Within ωB97X-D3(BJ), the TS of the addition channel leading to Mo(HCOO)(OH)Br2 in the gas-phase reaction of MoO2Br2 with HCHO (triplet path, step 2 of 2) is found to have a magnitude of the imaginary frequency of 2140 cm-1, a Mo-C distance (additional bond between the two reactants) of 2.82 Å, a Mo-C Mayer bond order (additional bond between the two reactants) of 0.12, a total Hirshfeld charge on the first reactant's atoms of -0.10 e and a net spin population on the first reactant's atoms of 1.27.